formula; symmetry; case; method; calculated E_gap [eV]
Li2ZnGe; F-43m; (110) surface, 6.5 Å film; PBE; 0.00
AlGaCl6; C2; sheet, 1 layer; r²SCAN; 4.45